Simulation summary

Calculations on CsGeTlCl6 (space group P312) with DFT (r2SCAN) yield a volume of 36 Å³/atom.